When AlCoFe (I4mm, #107) (at the lattice parameters of FeCoGa) is calculated with DFT-HSE06, the computed energy gap is 0.00 eV. We ran LMBJ on ordered Ga0.5Al0.5B3N4 (Pmm2, #25) (at 1 GPa) and found that its computed energy gap is 3.37 eV.